Calculated properties

## K2Ag2NpS4 (space group C2/m)
r2SCAN results
calculated bandgap energy: 0.98 eV

## RaCdGe (space group P63/mmc)
HSE06 results
calculated bandgap energy: 0.00 eV

## rhombohedral yttrium formate (space group R3m)
HSE06 results
calculated bandgap energy: 5.87 eV

## monoclinic Ge(SO₄)₂·2H₂O (space group P2₁/c)
HSE06 results
calculated bandgap energy: 6.45 eV